Simulation summary

Q: What does rev-vdW-DF2//r2SCAN+rVV10 give for the reaction O-H* + Si2Cl6 → O-Si(SiCl3)Cl2* + HCl (first ligand exchange; SiCl3 = trichlorosilyl) on dried amorphous SiO2, with strained, exposed Si and 1.4 free OH per nm² (1.45 nm² cell) (remark: r2SCAN+rVV10 missed its lab check on barriers; one patch of a glass that a learned potential made)?
A: The ΔE‡ relative to separated reactants is 0.15 eV and the ΔE‡_rev (adsorbed products → TS) is 0.58 eV.

Q: What does RPBE//r2SCAN+rVV10 give for the reaction O-H* + TaCl5 → O-TaCl4* + HCl (first ligand exchange) on amorphous Ta2O5 surface bearing 4.7 OH groups per nm² (periodic surface cell, 1.27 nm²) (remark: r2SCAN+rVV10 missed its lab check on barriers; one patch of a glass that a learned potential made; other bonds change too)?
A: The reverse activation barrier, largest minimum-to-saddle rise is 0.08 eV.

Q: What does PBEsol give for the band of the Hf-Cl stretch of Cl bonded to Hf (the lower in wavenumber of 2 such; one mode per cell) at the reacting site after the step N-H* + HfCl4 → N-HfCl3* + HCl on NH2/H-terminated Si(100)-(2×1) (one of each per dimer, all NH2 on the same side of the dimer row) (supercell cross-section 1.2 nm²) (remark: not checked against measurements; the product may have lower forms; less sure, as it couples to atoms that were held; rough, from few k-points)?
A: The absolute IR intensity A per cell (E ∥ surface, both directions summed) is 25 km/mol.

Task: estimate the rev-vdW-DF2 on r2SCAN+rVV10 geometries result for one Zr atom on free-standing monolayer 1T-TiS2 with two S vacancies, one in each face and as close as they can be (remark: not checked against measurements; the empty opening is metastable; at its deepest site the atom has taken the place of one Ti, which it pushed off; a lower state that displaces an atom of the sheet isn't counted).
Answer: energy barrier for passing through the monolayer from its lowest-energy site 1.48 eV

Task: estimate the r2SCAN molecular dynamics result for one impact of a neutral 35 eV Ar atom on initially bare Cu(111), after adding 9.1 Cl per nm² (incident along the normal, aimed at a point 0.1 Å from the middle of the widest gap between the top atoms, on a line that passes 0.09 Å from Cu 0.5 Å below the top and 1.39 Å from Cu 2.5 Å below the top, slab at 0 K, depths below the host's highest atom, negative above it) (remark: one trajectory, not a mean).
Answer: substrate kinetic energy E_k at 157.1 fs 10.13 eV and substrate kinetic energy E_k at 518.8 fs 5.44 eV

Q: What does HSE06 on r2SCAN geometries give for an O atom (neighbours Ga at 1.81 Å (which has 4 O), Zn at 1.87 Å (4 O), Zn at 2.07 Å (5 O); 2.63 Å from the defect) at an O vacancy (charge +2; the missing O was bonded to 2 Ga and 2 Zn; nearest metals Ga at 2.2 Å, Zn at 2.4 Å, Zn at 2.5 Å, Ga at 2.6 Å and Ga at 3.2 Å) in amorphous Ga-Zn-O with Ga:Zn = 1:1 (remark: such values missed their lab check; a learned potential made the glass)?
A: The C_Q(¹⁷O) is 5.03 MHz and the asymmetry parameter η of the electric field gradient tensor is 0.25.

Q: What does LDA on r2SCAN+rVV10 geometries give for a shorted capacitor of polar (Pca21) HfO2 (001) between Nb(110) electrodes (8 cation planes thick, bcc Nb strained to fit the film, abrupt single-domain model, polarization counted from cubic fluorite) (remark: not checked against measurements)?
A: The out-of-plane electric field E_z inside the film (negative if antiparallel to P) is 2.7 MV/cm.

Task: estimate the r2SCAN on HSE06 geometries result for the Sr-Cu pair (Sr_{Hf}–Cu_{i}) in monoclinic hafnium oxide in P21/c (charge 0, spin 1/2, about C1 symmetry, nucleus: Cu with 4 O at 1.90 to 1.93 Å and 2 Hf at 2.55 Å, part of the defect and with the most spin) (remark: transition-metal guests' couplings missed their lab check; the orbital term is left out, and may be large).
Answer: ⁶³Cu anisotropic hyperfine constant b (A∥ = a + 2b) -223 MHz

Q: What does r2SCAN give for the P interstitial in trinickel silicide in Pm-3m (energetically preferred site, P with 6 Ni and 2 Si neighbors, PH3 as the P source, H2 released) (remark: not checked against measurements; the small cell strains the interstitial, raising its energy)?
A: The solution energy without ZPE correction is 2.96 eV and the heat of solution with zero-point correction is 2.80 eV.

Q: What does r2SCAN give for an O atom (of a hydroxyl; neighbours Zn at 2.01 Å (which has 4 O), Zn at 2.01 Å (4 O), Ga at 2.03 Å (5 O); H at 0.997 Å; 1.0 Å from the defect) at interstitial H (charge +1; as a hydroxyl; nearest metals Zn at 2.3 Å, Zn at 2.4 Å, Ga at 2.5 Å, Zn at 2.6 Å and Ga at 2.7 Å) in amorphous multicomponent oxide with In, Ga and Zn cations in a mole ratio of 1:3:6 (remark: not checked against measurements; a learned potential made the glass; without the cell's charged background, about 0.2 eV higher per unit of positive charge; with the core hole its sign may differ)?
A: The initial-state O 1s core-level shift (CLS) from the mean O binding energy in the defect-free film is 0.40 eV and the initial-state O 1s core-level binding energy shift relative to the same atom in the defect-free structure is 0.91 eV.

Task: estimate the BEEF-vdW on rev-vdW-DF2 geometries result for an ordered monolayer of the alcohol C10H5F17O (R-OH → RO* + ½ H2, R = 1H,1H,2H,2H-perfluorodecyl) on bare RuAl(110) (3.19 molecules per nm², 2 per cell) (remark: this kind of calculation missed its lab check; r2SCAN+rVV10's magnetism here may be an artefact; such changes were mostly too negative).
Answer: coating-induced work function change -0.04 eV

Q: What does ωB97M-V/SMD//B3LYP-D4 give for the fourth transition state in the aqueous cleavage of the Ti-N bond of Ti(NH2)3-NHTi(NH2)3 (a cluster model of a nitrogen-rich nitride of Ti) by HO2⁻ (keeping its O-O bond) (3 further explicit waters, etchant at 1 mol/L, a path on which the metal first binds the new group; at this point: Ti-N breaks)?
A: The Ti-N Wiberg bond order (bond to the leaving group) is 0.03, the IAO atomic charge at the Ti centre is 1.27 e and the leaving N atom charge (IAO) is -1.01 e.

Q: What does DD-r2SCAN give for vanadium (V, which isn't a vacancy) on La's site in hexagonal La2O3 in P-3m1 (net spin 1 μB at charge +1 and 2 μB at charge 0) (remark: such values missed their lab check)?
A: The relaxation energy in charge state +1, from the equilibrium geometry of charge state 0 is 1.46 eV, the Huang–Rhys factor in charge state +1, starting from the geometry of charge state 0 is 32, the effective phonon energy at charge +1, +1/0 configuration coordinate is 42 meV, the relaxation energy in charge state 0, from the equilibrium geometry of charge state +1 is 1.47 eV, the Huang–Rhys factor in charge state 0, starting from the geometry of charge state +1 is 35 and the effective phonon energy at charge 0, +1/0 configuration coordinate is 38 meV.

Task: estimate the PBEsol ΔSCF on r2SCAN+rVV10 geometries result for an N atom (bonded to H and 2 C) of intact adsorbed imidazole on monoclinic ZrO2(-111) hydroxylated to 4.5 bridged OH groups/nm² (coverage = 0.75/nm2) (remark: not checked against measurements).
Answer: core-level N 1s binding-energy shift (relative to N bonded to H and 2 C in gaseous imidazole) -0.24 eV

Q: What does LAK on r2SCAN geometries give for the 4H polytype of SiC (P6₃mc) with titanium substituted for 6.25% of its silicon atoms (3.0×10²¹ dopants per cm³) (uncharged dopants in a regular array, each on a quasi-cubic site next to 4 carbon atoms, r2SCAN lattice as before doping, 3m symmetry at the dopant, SOC ignored) (remark: not checked against measurements; another form is close in energy, and other methods may prefer it)?
A: The valence-band shift ΔE_v relative to the undoped crystal, aligned at the host cores is -0.139 eV, the Bloch character retained by the valence band edge is 87 %, the VBM weight on Ti is 1.0 %, the conduction-band shift ΔE_c relative to the undoped crystal, aligned at the host cores is -0.028 eV, the spectral weight retained by the conduction band edge is 76 % and the projection of the CBM state onto Ti is 26 %.

Q: What does optB88-vdW//rev-vdW-DF2 give for SiH* on Pt(111) (remark: the same calculation in rev-vdW-DF2 missed its lab check)?
A: The energy of formation from SiH4(g) and H2(g) is -2.17 eV.

Q: What does r2SCAN give for the 10 O atoms (those within 4 Å of the defect) at an O vacancy (charge 0; the missing O was bonded to 2 In and 1 Ga; nearest metals In at 1.5 Å, Ga at 1.7 Å, Zn at 2.5 Å, In at 2.7 Å and Ga at 3.0 Å) in amorphous InGaZnO4 of low density (4.75 g/cm³) (remark: not checked against measurements; a learned potential made the glass; includes a lasting rearrangement of the glass)?
A: The mean initial-state ΔE_B(O 1s) relative to the same atoms with no defect is 0.03 eV.

Task: estimate the PBEsol on HSE06 geometries result for the Al-Ga pair (Al_{Ge}–Ga_{Ge}) in rutile germanium dioxide in P42/mnm (charge 0, spin 1, about Cs symmetry, nucleus: O with 1 Ge at 1.95 Å, 1 Al at 2.00 Å and 1 Ga at 2.06 Å, with the most spin) (remark: not a gapped ground state in this method).
Answer: isotropic part of the ¹⁷O hyperfine tensor -10.5 MHz, A_dip(¹⁷O) (A∥ = A_iso + 2A_dip) -38.9 MHz, quadrupolar coupling constant χ of oxygen-17 -4.81 MHz and N↑ − N↓ in the atom's Voronoi cell 0.522 electrons

Task: estimate the r2SCAN result for interstitial H close to the interface of HfO2 on the In-terminated (001) surface of InAs (7.1 Å into the InAs from interface 2, the lower cation-terminated (001) face of InAs against HfO2, bonded to 1 As at charge +1, bonded to 1 In at charge -1, Fermi level at the VBM of InAs, against H2 molecules) (remark: one site in one model; its depth differs with its charge; not checked against measurements).
Answer: formation energy, charge state +1 0.62 eV and formation energy, charge state -1 1.91 eV

Task: estimate the rev-vdW-DF2 result for the reaction Rh(CH2CHCHCH2)(Cp)* → Rh(CH2CHCHCH)(Cp)* + H* on Rh(111) precovered with 5.7 NH per nm² (cell cross-section 1.57 nm^2) (remark: this method missed its lab check on clean surfaces' barriers).
Answer: transition-state energy referenced to the vapour-phase reactant -0.19 eV

Task: estimate the r2SCAN result for antipolar o-Hf0.25Zr0.75O2 (Pbca) with 6.25% Ca cation substitution compensated by 3.12% vacancies on the O sublattice (zero stress, one Zr23Hf7Ca2O62 special quasirandom structure (SQS)) (remark: not checked against measurements).
Answer: energy relative to the polar orthorhombic Pca2_1 phase -13.3 meV per formula unit

Task: estimate the LAK on r2SCAN geometries result for an H atom (neighbours In at 1.86 Å (which has 5 O), Zn at 2.21 Å (4 O); nearest O at 2.61 and 2.83 Å) at an O vacancy holding two H (charge +2; as one H on metal and a hydroxyl; the missing O was bonded to 2 In and 2 Zn; nearest metals Zn at 2.2 Å, In at 2.2 Å, Zn at 2.3 Å, In at 2.6 Å and In at 2.9 Å) in amorphous In-Zn-O with In:Zn = 2:1 (remark: such values missed their lab check, which had only other elements; a learned potential made the glass; includes a lasting rearrangement of the glass).
Answer: C_Q(²H) 0.041 MHz and asymmetry parameter η of the electric field gradient tensor 0.03

Task: estimate the r2SCAN on HSE06 geometries result for B on Al's site next to Y on Al's site in wurtzite AlN in P63mc (charge +1, spin 1/2, about Cs symmetry, nucleus: B with 3 N at 1.46 to 1.53 Å, part of the defect, 2.82 Å from the atom with the most spin) (remark: in a test radical the isotropic part was over 25% off the all-electron value).
Answer: isotropic component of the boron-11 hyperfine interaction 0.96 MHz and axial part b of the boron-11 hyperfine tensor (where A∥ = a + 2b) 0.50 MHz

Q: What does HISS give for a P substitutional on O in wurtzite zinc oxide (spin state with total moment 0 μB for defect charge +7 and 1 μB for defect charge +6) (remark: it has rearranged away from the named sites; the same atoms are lower as another defect; an unsure charge correction)?
A: The generalized coordinate change ΔQ, charge states +7/+6 is 9.65 amu^½ Å and the maximum atomic displacement between charge states +7 and +6 is 0.82 Å.